r²SCAN run on LiInS2 [R-3m, No. 166] finished: net magnetization = 0.00 μB/atom